Computed values

RPBE run on interstitial O solute at the asymmetric 53° boundary with planes (12 -10 -2 3) and (-4 -6 10 13) in hcp Ru, MLIP stability rank 30/161 (rank 1 most stable), solute coverage 0.77 atoms/nm² (remark: not checked against measurements) finished: binding energy relative to the solute's most stable bulk Ru site, negative when bound = -1.65 eV